Simulation summary

With r²SCAN+rVV10, we obtain for free-standing 2H-MoSe$_2$ monolayer with Ga at the Mo site (remark: a lower bound, as the guest's own compounds aren't counted; not checked against measurements) a formation energy when neutral (Mo-rich, with Ga from solid Ga) of 3.90 eV and a formation energy when neutral (Se-rich, with Ga from solid Ga) of 1.86 eV.

Calculations on an isolated Ni adatom on free-standing single-layer antimonene (β phase) with DFT-HSE06 (remark: a hybrid suits the metal reservoir poorly; not checked against measurements) yield a formation energy when neutral (from fcc Ni) of 0.73 eV.

With DFT-HSE06, we obtain for Nb adatom on a freestanding 2H-MoS$_2$ monolayer (remark: the same atoms are lower as another defect; not checked against measurements) a formation energy when neutral (from bcc Nb) of 4.04 eV.

With rev-vdW-DF2, we obtain for Mo-for-N substitution in a suspended h-BN monolayer (remark: depends on the cell's size; a lower bound, as the guest's own compounds aren't counted; not checked against measurements) a formation energy when neutral (B-rich, with Mo from bcc Mo) of 7.73 eV and a formation energy when neutral (N-rich, with Mo from bcc Mo) of 10.28 eV.

Calculations on (CH$_3$)_Te in free-standing monolayer 2H-MoTe$_2$ with r²SCAN+rVV10 (remark: the same atoms are lower as another defect; not checked against measurements) yield a formation energy when neutral (from graphite, H2 gas and solid Te) of 2.14 eV.

Calculations on a single P-for-N substitution in a free-standing monolayer of beta-ZrNCl with r²SCAN+rVV10 (remark: not checked against measurements) yield a formation energy when neutral (from black P and N2 gas) of 4.32 eV.

With DFT-HSE06, we obtain for Se-for-S substitution in suspended single-layer penta-PdS$_2$ (remark: a hybrid suits the metal reservoir poorly; a lower bound, as the guest's own compounds aren't counted; not checked against measurements) a formation energy when neutral (S-rich, with Se from solid Se) of 0.05 eV and a formation energy when neutral (Pd-rich, with Se from solid Se) of -0.59 eV.

With rev-vdW-DF2, we obtain for In-site Nb in free-standing InSe single layer (remark: not checked against measurements) a formation energy when neutral (from bcc Nb and solid In) of 1.82 eV.

Calculations on free-standing 2H-WS$_2$ monolayer with P at the W site with rev-vdW-DF2 (remark: a lower bound, as the guest's own compounds aren't counted; not checked against measurements) yield a formation energy when neutral (W-rich, with P from black P) of 5.12 eV and a formation energy when neutral (S-rich, with P from black P) of 2.63 eV.